Computed values

## clean Au(111) surface, band of the skeletal bend at N bonded to two Au and two C (mixed with the antisymmetric Au-N stretch of N bonded to two Au and two C; the lower in wavenumber of 2 such; one mode per cell) at the reacting site after the step SiMe3(NMe2) → SiMe3* + NMe2*, cell area 1.2 nm²
DFT-PBEsol results
remark: such values missed their lab check in r2SCAN+rVV10; the real surface's full reconstruction is left out; the product may have lower forms
harmonic vibrational wavenumber ν̃: 365 cm-1

## 2×1-reconstructed (100) face of germanium with each row consisting of identically oriented SH–Ge–Ge–H dimers, gain peak (mostly the Ge-H stretch of GeH bonded to three Ge) in the infrared difference spectrum (after less before, reacting groups only, field normal to the surface, 20 cm-1 line width) of the step S-H* + HfCl4 → S-HfCl3* + HCl, cell area 1.3 nm²
r²SCAN+rVV10 results
remark: the product may have lower forms
harmonic vibrational wavenumber ν̃: 2106 cm-1

## otherwise H-passivated (110) surface of Si, band of the Si-H stretch of SiH bonded to Ge and two Si (one mode per cell) beside the reacting site before the step SiH2Cl2(g) → SiHCl2* + H* (at two bonded surface atoms (bare Ge and bare Ge)), cell area 1.3 nm²
DFT-PBEsol results
harmonic vibrational wavenumber ν̃: 2061 cm-1

## α-cristobalite SiO2(101) with 4.9 single silanols per nm², band of the Hf-O stretch of OH bonded to Hf (mixed with the bend of OH bonded to Hf; the 2nd highest in wavenumber of 3 such; one mode per cell) at the reacting site before the step Hf-O-H* + ZnEt2 → Hf-O-ZnEt* + C2H6 (earlier: HfCl4 binds at O-H and loses Cl as HCl, then H2O replaces the grafted group's Cl with OH, releasing HCl (three times)), 1.6 nm² cell
DFT-PBEsol results
remark: such values missed their lab check in r2SCAN+rVV10; less sure, as it couples to atoms that were held
harmonic vibrational wavenumber ν̃: 617 cm-1

## β-phase Si$_3$N$_4$ (0001) surface with areal densities of 6.0 NH$_2$/nm² and 6.0 NH/nm², band of the antisymmetric C-H stretch of CH3 bonded to N (the lower in wavenumber of 2 such; 2 modes per cell) at the reacting site after the step N-Hf(NH2)(NMe2)2* + NH3 → N-Hf(NH2)2(NMe2)* + HNMe2 (earlier: Hf(NMe2)4 binds at N-H and loses NMe2 as HNMe2, then NH3 replaces the grafted group's NMe2 with NH2, releasing HNMe2), cell area 1.5 nm²
DFT-PBEsol results
remark: such values missed their lab check in r2SCAN+rVV10; another conformer than in r2SCAN+rVV10; the product may have lower forms
intensity-weighted centroid of the harmonic frequencies: 2876 cm-1

## wurtzite GaN (P63mc), S on N's site next to a vacancy of N, charge 0, Cs symmetry, local vibrational mode: the highest of 3, mainly a stretch of Ga-S, in a phonon gap
HSE06 at r²SCAN's lattice results
remark: its lab check passed, but had no case like this; the structure may be metastable in r2SCAN
ω$_{harm}$: 382 cm-1

## hydroxylated (-111) face of monoclinic-phase HfO$_2$ with singly coordinated OH at 2.3 nm⁻² and bridging OH at 2.3 nm⁻², band of the Hf-Cl stretch of Cl bonded to Hf (2 modes per cell) at the reacting site after the step O-HfCl3* + H2O → O-HfCl2(OH)* + HCl (earlier: HfCl4 binds at O-H and loses Cl as HCl), cell area 1.3 nm²
rev-vdW-DF2 results
remark: such values missed their lab check in r2SCAN+rVV10; the product may have lower forms; less sure, as it couples to atoms that were held
intensity-weighted centroid of the harmonic frequencies: 347 cm-1

## GaP, Be$_\text{Ga}$, charge -1, Td symmetry, local vibrational mode: the 3rd highest of 3, mostly of atoms other than the defect's Be, 3-fold degenerate, in a phonon gap
PBEsol at r²SCAN's lattice results
remark: its lab check passed, but had no case like this
ω$_{harm}$ (64-site cell, 1 k-point): 278 cm-1

## amorphous InGaZnO4 with 6.9 OH per nm², band of the In-O stretch of OH bonded to Ga and In (mixed with the bend of OH bonded to Ga and In; one mode per cell) at the reacting site before the step O-H* + O-AlCl2* → (O)2AlCl* + HCl (earlier: AlCl3 monomer binds at O-H and loses Cl as HCl), 1.2 nm² cell
rev-vdW-DF2 results
remark: such values missed their lab check in r2SCAN+rVV10; one small patch, and a learned potential made the glass; other bonds also changed, which the equation doesn't show; less sure, as it couples to atoms that were held
harmonic vibrational wavenumber ν̃: 445 cm-1

## clean Ru(0001) surface, band of the rock of CH3 bonded to In (the lower in wavenumber of 2 such; 3 modes per cell) at the reacting site after the step InMe3 → InMe2* + Me*, cell area 1.0 nm²
r²SCAN+rVV10 results
remark: such values missed their lab check in r2SCAN+rVV10; the product may have lower forms
intensity-weighted centroid of the harmonic frequencies: 654 cm-1
harmonic wavenumber after deuteration (H → D): 489 cm-1

## cubic Y$_2$O$_3$, (O$_\text{i}$–Al$_\text{Y}$) defect complex, charge 0, C1 symmetry, local vibrational mode: the highest of 2, mainly a stretch of O-O
RPBE at r²SCAN's lattice results
remark: its lab check passed, but had no case like this
ω$_{harm}$: 828 cm-1

## clean Ir(111) surface, band of the rock of CH3 bonded to Si (the highest in wavenumber of 3 such; 3 modes per cell) at the reacting site after the step SiHMe3 → SiMe3* + H*, cell area 1.0 nm²
rev-vdW-DF2 results
remark: such values missed their lab check in r2SCAN+rVV10; the product may have lower forms
intensity-weighted centroid of the harmonic frequencies: 803 cm-1

## clean Rh(111) surface, band of the Ni-C stretch of C bonded to Ni and O (one mode per cell) at the reacting site after the step Ni(CO)4 → Ni(CO)3* + CO*, cell area 1.0 nm²
rev-vdW-DF2 results
remark: such values missed their lab check in r2SCAN+rVV10; the product may have lower forms
harmonic vibrational wavenumber ν̃: 488 cm-1

## clean Mo(110) surface, band of the antisymmetric N-C stretch of CH3 bonded to N (mixed with the rock of CH3 bonded to N; one mode per cell) at the reacting site before the step NMe2* → NMe* + CH3* (earlier: NMe2 is adsorbed alone), cell area 1.1 nm²
r²SCAN+rVV10 results
remark: such values missed their lab check in r2SCAN+rVV10
harmonic vibrational wavenumber ν̃: 1104 cm-1

## cubic diamond (C), (H$_\text{i}$–S$_\text{C}$) defect complex, charge -1, Cs symmetry, local vibrational mode: the 3rd highest of 3, a bend or wag of H across its bond to S
PBEsol at r²SCAN's lattice results
ω$_{harm}$: 1678 cm-1

## InP, (Sn$_\text{In}$–C$_\text{P}$) defect complex, charge 0, C3v symmetry, local vibrational mode: the 2nd highest of 2, 2-fold degenerate
DFT-r2SCAN results
ω$_{harm}$: 501 cm-1
ω$_{harm}$ (64-site cell, 1 k-point): 502 cm-1
harmonic frequency with ¹³C substituted for ¹²C at the defect C atom: 482 cm-1

## hexagonal BN, (Va$_\text{B}$–C$_\text{B}$) defect complex, at the measured lattice, charge -1, Cs symmetry, local vibrational mode: the only one, mainly a stretch of N-C
DFT-r2SCAN results
ω$_{harm}$: 1662 cm-1
harmonic frequency with ¹³C substituted for ¹²C at the defect C atom: 1632 cm-1
harmonic vibrational frequency with one ¹⁴N atom 1.27 Å from the defect's C replaced by ¹⁵N: 1642 cm-1

## cubic Sc$_2$O$_3$, (H$_\text{i}$–Va$_\text{Sc}$) defect complex, charge 0, C1 symmetry, local vibrational mode: the 3rd highest of 4, mainly a stretch of O-O
RPBE at r²SCAN's lattice results
remark: its lab check passed, but had no case like this
ω$_{harm}$: 796 cm-1

## NH$_2$/H-terminated AlN(10-10) (one NH$_2$ on each surface Al, one H on each surface N), band of the Al-N stretch of NH2 bonded to Al (mixed with the motion of the slab's own bonds; 5 modes per cell) at the reacting site before the step N-H* + N-Hf(NH2)3* → (N)2Hf(NH2)2* + NH3 (earlier: HfCl4 binds at N-H and loses Cl as HCl, then NH3 replaces the grafted group's Cl with NH2, releasing HCl (three times)), cell area 0.9 nm²
r²SCAN+rVV10 results
intensity-weighted centroid of the harmonic frequencies: 750 cm-1
harmonic wavenumber after deuteration (H → D): 664 cm-1

## zinc-blende CdTe (F-43m), As on Te's site next to P on Te's site, charge +2, C1 symmetry, local vibrational mode: the 3rd highest of 5 found about its light atoms
PBEsol at r²SCAN's lattice results
remark: the defect has a further local mode, which wasn't calculated
ω$_{harm}$ (64-site cell, 1 k-point): 272 cm-1

## GaAs, (Si$_\text{Ga}$–Be$_\text{Ga}$) defect complex, charge 0, Cs symmetry, local vibrational mode: the highest of 6
RPBE at r²SCAN's lattice results
ω$_{harm}$ (64-site cell, 1 k-point): 523 cm-1

## ZnO, (Va$_\text{Zn}$–Al$_\text{Zn}$) defect complex, charge -1, C1 symmetry, local vibrational mode: the 3rd highest of 7 found about its light atoms
DFT-r2SCAN results
remark: its lab check passed, but had no case like this; the defect has a further local mode, which wasn't calculated
ω$_{harm}$: 672 cm-1

## ordered Hf$_{0.5}$Zr$_{0.5}$O$_2$ (Pc), (Y$_\text{Hf}$–N$_\text{O}$) defect complex, polar orthorhombic phase, Hf and Zr in alternate (001) planes, charge 0, at a 3-fold site of O, C1 symmetry, local vibrational mode: the only one, an asymmetric O-N-Zr stretch
HSE06 at r²SCAN's lattice results
remark: its lab check passed, but had no case like this; may lie within the host's longitudinal optical band
ω$_{harm}$: 886 cm-1

## romarchite (SnO), (H$_\text{i}$–Va$_\text{O}$) defect complex, charge +1, Cs but nearly D2d symmetry, local vibrational mode: the highest of 3
HSE06 at r²SCAN's lattice results
remark: the H fills the vacancy
ω$_{harm}$ (72-site cell, 1 k-point): 870 cm-1

## 2H-MoS2 (P63/mmc), N on S's site next to O on S's site, 2H polytype, at the measured lattice, charge -1, C3v symmetry, local vibrational mode: the 3rd highest of 3, shared by the defect's N and O
RPBE results
ω$_{harm}$: 514 cm-1

## clean hexagonal La$_2$O$_3$(0001), band of the Si-O stretch of O bonded to three La and Si (mixed with the rock of CH3 bonded to Si; skeletal bend at La bonded to six O; the lower in wavenumber of 2 such; one mode per cell) at the reacting site after the step SiMe3(NMe2) → SiMe3* + NMe2*, cell area 1.2 nm²
rev-vdW-DF2 results
remark: such values missed their lab check in r2SCAN+rVV10; the product may have lower forms
harmonic vibrational wavenumber ν̃: 777 cm-1